Calculated properties

## KCrS2O8 [P-3]
DFT (PBEsol) results
remark: doubtful
harmonic mean of the directional hole effective masses: 8.963 m_0

## TaPtTe5 [Cmcm], -3% biaxial strain in the (010) plane
DFT-LDA results
electronic DOS in a window of about ±0.4 eV centered on the Fermi energy: 0.294 states/eV per atom

## beryllium iron silicide (BeFe2Si) [P4/mmm]
r2SCAN meta-GGA results
cell volume per atom: 9.5 Å3/atom

## lead cadmium tin telluride (Pb3CdSnTe5) [R3m], (0001) plane strained biaxially by -0.8%
PET-OMAD-S (machine-learned potential) results
strain energy E_s: 0.581 meV atom⁻¹
average of the two in-plane principal stresses (tension taken as positive): -0.367 GPa

## scandium silver arsenide (ScAg5As) [P4/mmm], (001) plane strained biaxially by +1%
r2SCAN meta-GGA results
electronic DOS in a window of about ±0.2 eV centered on the Fermi energy: 0.486 states/eV per atom
strain energy E_s: 0.642 meV atom⁻¹
average of the two in-plane principal stresses (tension taken as positive): 0.583 GPa

## Rb2GeBr3Cl2I [Cm], Cm-ordered, unlike-pair fraction 50%
DFT-LDA results
remark: doubtful: it includes the strain energy of another functional's geometry
energy difference ΔE with respect to the Cm arrangement having 60% dissimilar-atom pairs: 2.127 meV atom⁻¹

## copper nickel sulfide (CuNi3S4) [P-43m]
DFT (PBEsol) results
remark: without LO-TO splitting
highest phonon wavenumber at q = 0 (without LO–TO splitting): 324 cm⁻¹

## HMnOI [Pmc21], (010) plane strained biaxially by -2%
r2SCAN meta-GGA results
conduction-band effective mass: 0.35 m_0

## palladium lead arsenide (Pd5PbAs) [P4/mmm], (001) plane strained biaxially by -1.6%
DFT-LDA results
remark: doubtful
electronic DOS in a window of about ±0.2 eV centered on the Fermi energy: 0.362 states/eV per atom
strain energy E_s: 5.382 meV atom⁻¹

## Fe2Ga [P-3m1]
r2SCAN meta-GGA results
ρ: 8.105 g/cm3
average nearest-neighbor distance ⟨d_NN⟩: 2.491 Å
unit cell dimension a: 4.094 Å
length of lattice vector c: 2.560 Å
⟨d_NN⟩ (Ga site, 14-fold coordination): 2.685 Å

## Ag4SiGeSe2Te4 [Cm]
DFT (PBEsol) results
cell volume per atom: 27.9 Å3/atom

## Zr2TiCN2 [P3m1], under +2.4% shear between [0001] and [1-100]
PET-OMAD-S (machine-learned potential) results
strain energy E_s: 3.713 meV atom⁻¹
shear stress: 4.335 GPa

## magnesium mercury zinc sulfide (MgHgZnS3) [P3m1]
DFT (PBEsol) results
remark: without LO-TO splitting
highest phonon wavenumber at q = 0 (without LO–TO splitting): 361 cm⁻¹

## cesium rhodium fluoride (Cs3RhF6) [R-3]
PET-MAD-S 1.6 (machine-learned potential) results
G_VRH: 9.11 GPa
aggregate Young's modulus Y (VRH): 25.14 GPa
E − E(C2/m): -0.15 meV atom⁻¹
isotropic Poisson ratio (VRH): 0.380
aggregate compressional wave velocity V_P: 3.132 km s⁻¹
v_t (polycrystal): 1.376 km s⁻¹

## titanium oxide (Ti9O17) [P-1]
BEEF-vdW results
electronic DOS in a window of about ±0.4 eV centered on the Fermi energy: 0.543 states/eV per atom

## intermetallic Mn3IrCu2Al3 [P-62m], under 12 GPa pressure
r2SCAN meta-GGA results
net magnetization: 1.22 μB/atom

## potassium scandium ruthenium oxide (KScRu2O6) [P4/mmm]
SevenNet-l3i5 (machine-learned potential) results
ΔE_f: -1.45 eV/atom

## magnesium mercury zinc selenide (MgHg4Zn3Se8) [P3m1]
r2SCAN meta-GGA results
conduction-band effective mass: 0.04 m_0

## NbAg3 [P4/nmm], -1.5% uniaxial strain along [001], other dimensions held
DFT-LDA results
electronic DOS in a window of about ±0.2 eV centered on the Fermi energy: 0.420 states/eV per atom
strain energy E_s: 2.442 meV atom⁻¹
uniaxial stress σ (positive in tension): -3.289 GPa

## Ti2FeIr2PdTl2 [P-4m2]
DFT (PBEsol) results
calculated band gap E_g: 0.00 eV

## C6H9TlF3NO [P21/c]
RS-DDH results
calculated band gap E_g: 6.28 eV

## iron rhodium silicide (Fe3Rh4Si) [I4/mmm]
PET-OMat-S (machine-learned potential) results
G_VRH: 72.17 GPa
aggregate Young's modulus Y (VRH): 192.7 GPa
largest normal-mode wavenumber at the simulation cell's Brillouin-zone center: 315.8 cm⁻¹
isotropic Poisson ratio (VRH): 0.335
aggregate compressional wave velocity V_P: 5.547 km s⁻¹
v_t (polycrystal): 2.764 km s⁻¹

## K2In2O2TeS [Pmm2]
r2SCAN meta-GGA results
electronic DOS in a window of about ±0.2 eV centered on the Fermi energy: 0.169 states/eV per atom

## MnFeCd [Pnma]
DFT (PBEsol) results
min. optical phonon freq. at Γ (imag. as negative): 55.01 cm⁻¹

## intermetallic HfMnRhCo [F-43m]
revTPSS results
cell volume per atom: 14.4 Å3/atom

## beta-InSe [P63/mmc], +1% uniaxial strain along [0001]
DFT-LDA results
strain energy E_s: 0.387 meV atom⁻¹
uniaxial stress σ (positive in tension): 0.405 GPa

## Sc2SeTe2 [R-3m]
DFT-LDA results
electronic DOS in a window of about ±0.2 eV centered on the Fermi energy: 0.172 states/eV per atom
G_VRH: 25.16 GPa
aggregate Young's modulus Y (VRH): 61.19 GPa
c11: 88.92 GPa
c12: 18.46 GPa
c13: 15.70 GPa

## Ba2CoB2O6 [R-3m], (0001) plane strained biaxially by +2.4%
SevenNet-0 (machine-learned potential) results
cell volume per atom: 13.4 Å3/atom

## Fe2Pt7 [P-31m], +1% uniaxial strain along [0001]
DFT (PBEsol) results
mean strain normal to the load axis: -0.298 %

## intermetallic Mn5Ga3 [I4/mcm]
r2SCAN meta-GGA results
electronic DOS in a window of about ±0.4 eV centered on the Fermi energy: 0.444 states/eV per atom
spin polarization near the Fermi level: -46.49 %
largest local magnetic moment (spin contribution): 3.748 Bohr magnetons

## SrLaAsSe [C2]
PET-MAD-S 1.6+D3(BJ) (machine-learned potential) results
v_t (polycrystal): 2.586 km s⁻¹
Debye temperature from elastic wave velocities: 274.9 K

## B2 CoFe
HSE06 hybrid DFT results
electronic DOS in a window of about ±0.2 eV centered on the Fermi energy: 0.159 states/eV per atom
spin polarization near the Fermi level: 46.91 %
largest local magnetic moment (spin contribution): 3.290 Bohr magnetons
experiment: ordered moment = 2.8 μB (for Fe, ordered alloy, approximate, neutron diffraction and magnetization)